Computed values

monoclinic Pr₂MgIrO₆ [P2₁/c]
functional: r2SCAN
remark: 4f levels left out
calculated bandgap: 0.13 eV

cubic Cu₂HfIn [Fm3̄m]
functional: r2SCAN
Cu–Hf nearest-neighbor distance: 2.75 Å
Cu–In nearest-neighbor distance: 2.75 Å

cubic perovskite CsCdF₃
functional: r²SCAN + SOC
valence-band spin-splitting energy: 0.00 meV
linear-in-k valence-band spin-splitting parameter: 0.00 eV Å
spin-orbit-induced spin splitting in the conduction band: 0.00 meV
k-linear conduction-band spin-splitting coefficient: 0.00 eV Å

triclinic SnSb₂Se₅ [P1]
functional: r²SCAN+rVV10
second-order elastic constant C24: -3.5 GPa
second-order elastic constant C25: -0.2 GPa
second-order elastic constant C26: -1.9 GPa
second-order elastic constant C34: -10.9 GPa
second-order elastic constant C35: 1.5 GPa
second-order elastic constant C36: 0.2 GPa

tetragonal Ti₂AgGa [P4/mmm]
functional: r2SCAN
number of electrons in occupied 3d states per Ti atom: 2.9
mean energy of the filled titanium 3d states measured from the Fermi level: -1.59 eV
number of electrons in occupied 4d states per Ag atom: 9.7
mean energy of the filled silver 4d states measured from the Fermi level: -5.30 eV
number of electrons in occupied 4s states per Ga atom: 1.1
mean energy of the filled gallium 4s states measured from the Fermi level: -7.03 eV

cubic Y₄MgAu [F4̄3m]
functional: r2SCAN
volume: 28.7 Å3/atom

trigonal Nb₂C [P3̄m1]
functional: r2SCAN
rigidity modulus: 99.7 GPa
Young modulus: 262 GPa
ν: 0.31
density ρ: 7.75 g/cm^3
bulk modulus −V(∂P/∂V): 231 GPa
universal anisotropy index A^U: 1.9
measured: density = 7.85 g/cm³ (Mo2C type, x-ray)

Sc2TiZn [P4/mmm]
functional: r2SCAN
maximum ρλ over the transport axes: 42.3 ×10⁻¹⁶ Ω m²

monoclinic C₆H₈N₄O₄ [Cc]
functional: HSE06
calculated direct band gap: 3.83 eV
calculated SOC-corrected band gap: 3.77 eV

monoclinic Mg₈PtCu₂ [C2/m]
functional: r2SCAN
CIELAB lightness L*: 91
a* coordinate in CIELAB color space: -1
color parameter b*: 3
C*: 4

rhombohedral Rb₃K₂AuBi₂ [R3̄m]
functional: r²SCAN+rVV10
EFG V_zz (K): 1.54 ×10²¹ V/m²
EFG asymmetry (K): 0.00
unsigned quadrupole coupling constant (QCC) of K: 2.25 MHz
highest nuclear quadrupole resonance frequency of potassium: 1.12 MHz
EFG V_zz (Bi): 33.3 ×10²¹ V/m²
EFG asymmetry (Bi): 0.00

tetragonal SrIrSn₅ [P4/mmm]
functional: r2SCAN
interband ε_2 at 0.5 eV: 70
interband ε_2 at 0.75 eV: 55
interband ε_2 at 1 eV: 47
interband ε_2 at 1.25 eV: 36
interband ε_2 at 1.5 eV: 29
interband ε_2 at 2 eV: 25

cubic TaMnRu₂ [Fm3̄m]
functional: r2SCAN
Ta 5d partial density of states at the Fermi level per eV per Ta atom: 0.68
Mn 3d partial density of states at the Fermi level per eV per Mn atom: 0.41
Ru 4d partial density of states at the Fermi level per eV per Ru atom: 0.78

Ca4InGe4 [C2/c]
functional: r2SCAN
rigidity modulus: 37.3 GPa
Young modulus: 89.9 GPa
ν: 0.21
density ρ: 4.26 g/cm^3
bulk modulus −V(∂P/∂V): 50.8 GPa
universal anisotropy index A^U: 0.03

hexagonal CeIrAlH₂ [P6₃/mmc]
functional: r2SCAN
number of electrons in occupied 5d states per Ce atom: 2.1
mean energy of the filled cerium 5d states measured from the Fermi level: -3.41 eV
number of electrons in occupied 4f states per Ce atom: 1.2
mean energy of the filled cerium 4f states measured from the Fermi level: -0.44 eV
number of electrons in occupied 5d states per Ir atom: 8.0
mean energy of the filled iridium 5d states measured from the Fermi level: -3.20 eV

orthorhombic Lu₃O₂F₅ [Pnma]
functional: r2SCAN
E_f: -4.26 eV/atom

orthorhombic Mg₃CuSn [Pmma]
functional: r2SCAN
N(E_F): 0.33 per eV per atom

tetragonal Zr₆MnCu [I4/mmm]
functional: r2SCAN
rigidity modulus: 38.4 GPa
Young modulus: 101 GPa
ν: 0.32
density ρ: 6.74 g/cm^3
bulk modulus −V(∂P/∂V): 95.3 GPa
universal anisotropy index A^U: 0.68

tetragonal Nb₂WRh [P4/mmm]
functional: r2SCAN
plasma frequency ω_p: 5.09 eV
rms electron group velocity at E_F: 4.49 ×10⁵ m/s
interconnect figure of merit ρλ: 9.19 ×10⁻¹⁶ Ω m²
minimum plasma frequency: 5.02 eV
highest plasma frequency ω_p in any direction: 5.12 eV
resistivity × MFP along the best axis: 8.94 ×10⁻¹⁶ Ω m²

orthorhombic Ba₂ZnZrTe₅ [Cmc2₁]
functional: r²SCAN+rVV10
E_f: -1.39 eV/atom

monoclinic Ba₂Ag₇Zn₂ [C2/m]
functional: r2SCAN
spectral width of the indefinite-permittivity range: 0.00 eV
average interband ε₂ between 800 and 2500 nm: 43

monoclinic Cr₃Al₈ [C2/m]
functional: r2SCAN
volume: 14.8 Å3/atom

tetragonal Hf₃CoNi₂ [P4/mmm]
functional: r2SCAN
interband ε_2 at 3 eV: 14
interband ε_2 at 5 eV: 13

Tl2SrP2O6 [C2/m]
functional: r²SCAN shifted to the HSE06 gap
589 nm refractive index for polarization 8° off the c-axis: 1.94
refractive index at 589 nm for light polarized along b: 1.95
refractive index at 589 nm for light polarized almost perpendicular to the bc plane: 1.97

rocksalt PuBi
functional: r²SCAN+rVV10
magnitude of m_s(Pu) with SOC: 4.88 μB

hexagonal URh₆Si₄ [P6̄m2]
functional: r2SCAN
R at λ = 450 nm: 49 %
R at λ = 550 nm: 53 %
R at λ = 633 nm: 56 %
R at λ = 650 nm: 56 %

orthorhombic KEuPO₄ [Pnma]
functional: r2SCAN
second-order elastic constant C44: 12.5 GPa
second-order elastic constant C55: 35.2 GPa
second-order elastic constant C66: 39.6 GPa

Ni9InSi2 [P4/mmm]
functional: r2SCAN
E_f: -0.29 eV/atom

Ca2Pt3AlSi4 [P-4m2]
functional: r2SCAN
second-order elastic constant C11: 184 GPa
second-order elastic constant C12: 71.1 GPa
second-order elastic constant C13: 110 GPa
second-order elastic constant C33: 205 GPa
second-order elastic constant C44: 49.6 GPa
second-order elastic constant C66: 32.8 GPa

monoclinic La₄SnSbSe₂ [P2/m]
functional: r²SCAN+rVV10
EFG V_zz (Sn): 0.78 ×10²¹ V/m²
EFG asymmetry (Sn): 0.43
EFG V_zz (Sb): 2.49 ×10²¹ V/m²
EFG asymmetry (Sb): 0.52
unsigned quadrupole coupling constant (QCC) of Sb: 32.6 MHz
highest nuclear quadrupole resonance frequency of antimony: 9.34 MHz

monoclinic CuCd₃Cl₈ [C2/m]
functional: r²SCAN+rVV10
volume: 23.7 Å3/atom

monoclinic SrBi₄S₇ [Cm]
functional: GW (G0W0@r²SCAN)
calculated bandgap: 1.71 eV